Simulation summary

[r2SCAN+rVV10] Y2MgTe4 (yttrium magnesium telluride) (C2/m): E_f = -1.48 eV per atom
[r2SCAN+rVV10] Cs2Rb3CuSb2 (cesium rubidium copper antimonide) (R-3m): E_f = -0.49 eV per atom
[r2SCAN+rVV10] PuH2I3 (P-1): E_f = -0.90 eV per atom
[DFT (r2SCAN)] CsHSO4 (P21/c): E_f = -1.68 eV per atom [measured: formation enthalpy = -1158.1 kJ/mol (298 K)]
[DFT (r2SCAN)] Cr-Ni-Cu compound Cr2Ni9Cu (P4/mmm): E_f = 0.03 eV per atom
[r2SCAN+rVV10] TlSe-type thallium indium sulfide: E_f = -0.68 eV per atom
[DFT (r2SCAN)] Y-Pt-In compound Y5PtIn2 (Pbam): E_f = -0.71 eV per atom
[r2SCAN+rVV10] RbNaB2Br8 (R-3): E_f = -1.02 eV per atom
[r2SCAN+rVV10] TmSc2In3Te6 (thulium scandium indium telluride) (C2/m): E_f = -1.03 eV per atom
[r2SCAN+rVV10] Na3Ca2UTe6 (sodium calcium uranium telluride) (C2/m): E_f = -1.35 eV per atom
[DFT (r2SCAN)] Y-Co-Ru-Al compound Y2CoRuAl (Imm2): E_f = -0.40 eV per atom
[r2SCAN+U] CuCoAlO4 (copper cobalt aluminum oxide) (P4_122): E_f = -1.83 eV per atom
[DFT (r2SCAN)] Mg-Au-Zn-Ga compound MgAu2Zn2Ga2 (C2/m): E_f = -0.23 eV per atom
[DFT (r2SCAN)] yttrium ultraphosphate (YP5O14) (P1): E_f = -2.53 eV per atom
[r2SCAN+U] CaAg2CrF8 (P2/m): E_f = -2.58 eV per atom
[DFT (r2SCAN)] Sr-In-Ga compound Sr3In7Ga2 (Cmmm): E_f = -0.42 eV per atom